DFT results

r²SCAN on HSE06 geometries run on monoclinic hafnia, Re_Hf, charge +2, spin 1/2, about C1 symmetry, nucleus: Re with 7 O at 1.86 to 2.20 Å, part of the defect and with the most spin finished: Voronoi atomic spin population ρ = 0.736 electrons
r²SCAN on HSE06 geometries run on 4H-SiC [P63mc], F on C's site next to vanadium (V, which isn't a vacancy) on Si's site, 4H polytype, charge +1, spin 3/2, on the hexagonal site of C and the quasi-cubic site of Si, about C1 symmetry, nucleus: Si with 4 C at 1.85 to 1.89 Å, 3.08 Å from the atom with the most spin (remark: this charge is never the stable one; a state with opposed spins is lower; the ground state is unsure) finished: Voronoi atomic spin population ρ = 0.020 electrons
PBEsol on HSE06 geometries run on HZO (HfZrO4) [Pc], (Sr_Hf + W_Hf) complex, polar orthorhombic phase, Hf and Zr in alternate (001) planes, charge -2, spin 1, about C1 symmetry, nucleus: Hf with 7 O at 2.04 to 2.25 Å, 3.49 Å from the atom with the most spin finished: Voronoi atomic spin population ρ = 0.006 electrons
PBEsol on HSE06 geometries run on monoclinic zirconium dioxide, (F_O + Sc_Zr) complex, charge +1, spin 1/2, on the O site with 3 Zr at a mean 2.09 Å, about C1 symmetry, nucleus: F with 2 Zr at 2.18 to 2.29 Å and 1 Sc at 2.19 Å, part of the defect, 2.79 Å from the atom with the most spin finished: Voronoi atomic spin population ρ = 0.007 electrons